{"formula": "tetragonal LaTi2Al4", "sg": "I4/mmm, No. 139", "xc": "hybrid DFT (HSE06)", "calculated band gap [eV]": 0.00}
{"formula": "rhombohedral Al6Sn5", "sg": "R-3c, No. 167", "xc": "hybrid DFT (HSE06)", "calculated band gap [eV]": 0.53}
{"formula": "Zn5S4Te", "sg": "P3m1", "case": "-3% uniaxial strain along [1-100], other dimensions held", "xc": "r2SCAN+D3(BJ)-ATM+SOC", "calculated band gap [eV]": 0.29}
{"formula": "monoclinic Cs2HOCl", "sg": "P2_1/m, No. 11", "xc": "DFT-LDA", "calculated band gap [eV]": 3.30}
{"formula": "monoclinic Ag2In2GeO6", "sg": "C2/m, No. 12", "xc": "B3LYP", "calculated band gap [eV]": 2.18}
{"formula": "Ga4SiO8", "sg": "C2/m", "xc": "r2SCAN+D3(BJ)-ATM", "calculated band gap [eV]": 3.41}
{"formula": "tetragonal K2NaAuO", "sg": "P4/mmm, No. 123", "xc": "hybrid DFT (HSE06)", "calculated band gap [eV]": 1.81}
{"formula": "orthorhombic IrSi", "sg": "Pnma, No. 62", "case": "same cell size and shape as NiSi", "xc": "hybrid DFT (HSE06)", "calculated band gap [eV]": 0.00}
{"formula": "MnP-type VS", "xc": "vdW-DF2", "calculated band gap [eV]": 0.00}
{"formula": "rhombohedral TaNbCo3Cu", "sg": "R3m, No. 160", "case": "(0001) biaxial strain, ε = +3%", "xc": "DFT (PBEsol)", "calculated band gap [eV]": 0.00}
{"formula": "tetragonal YZrSn", "sg": "P4/nmm, No. 129", "xc": "hybrid DFT (HSE06)", "calculated band gap [eV]": 0.00}
{"formula": "trigonal Pd3MgCu2", "sg": "P-3m1, No. 164", "xc": "hybrid DFT (HSE06)", "calculated band gap [eV]": 0.00}
{"formula": "tetragonal V5RhAl2", "sg": "P-4m2, No. 115", "xc": "hybrid DFT (HSE06)", "calculated band gap [eV]": 0.00}
{"formula": "trigonal BaSr2ZrAl2O9", "sg": "P-3m1, No. 164", "case": "+1% biaxial strain in (0001), no Poisson relaxation", "xc": "HSE12+SOC", "calculated band gap [eV]": 0.00}
{"formula": "CdB2SiO6", "sg": "R-3", "case": "on the lattice of CdB2GeO6", "xc": "hybrid DFT (HSE06)", "calculated band gap [eV]": 5.44}
{"formula": "tetragonal zircon BiVO4", "sg": "I4_1/amd, No. 141", "case": "ε_[001] = +3%, uniaxial", "xc": "revTPSS", "calculated band gap [eV]": 2.49}